DFT results

With OFR2, we obtain for KLi2Ag2NBr2 [R-3m, No. 166] (remark: doubtful: it includes the strain energy of another functional's geometry) an energy relative to the composition-weighted average of KLi4NBr2 and KAg4NBr2 in their R-3m forms of 39.64 meV per atom.